We ran PBE on Al3As2Sb (C222, no. 21) and found that its formation energy is -0.35 eV per atom.
When Cr2SbO6 (P4_2/mnm, no. 136) is calculated with PBE+U, the formation energy is -2.08 eV per atom.
We ran PBE on tetragonal perovskite TiPbO3 (remark: doubtful: it includes the strain energy of another functional's geometry) and found that its formation energy is -2.29 eV per atom. Measurements on it find a formation enthalpy of -286.5 kcal/mol (distorted CaTiO3 type, 298 K).
When MnAg2Ge2O6 (Fdd2, no. 43) is calculated with PBE+U, the formation energy is -1.59 eV per atom.
We ran r²SCAN+rVV10 on lithium zirconium tungsten oxide (Li2ZrWO6) (P4/m, no. 83) and found that its formation energy is -2.66 eV per atom.
When Al4C2Ge (R3m) is calculated with PBE (remark: doubtful: it includes the strain energy of another functional's geometry), the formation energy is 0.09 eV per atom.
When WSSe (P-3m1, no. 164) is calculated with MACE-MPA-0 (machine-learned potential) (remark: doubtful: it includes the strain energy of another functional's geometry), the formation energy is -0.65 eV per atom.
When zirconium tungsten silicide (ZrWSi) (Ima2, no. 46) is calculated with PET-OMAD-S (machine-learned potential), the formation energy is -0.48 eV per atom.
We ran PBE on intermetallic Ti4Cu5Ni (P4/mmm, no. 123) and found that its formation energy is -0.05 eV per atom.
When indium gallium aluminum selenide (In2GaAlSe6) (P-6m2, no. 187) is calculated with r2SCAN (remark: doubtful: it includes the strain energy of another functional's geometry), the formation energy is -0.61 eV per atom.
When magnesium cadmium calcium sulfide (Mg2CdCaS4) (Cm, no. 8) is calculated with r2SCAN, the formation energy is -1.53 eV per atom.
We ran LDA on tin selenide (SnSe) (P6_3/mmc, no. 194) and found that its formation energy is -0.31 eV per atom. As measured, SnSe (Pnma) has a formation enthalpy of -21.5 kcal/mol (298 K).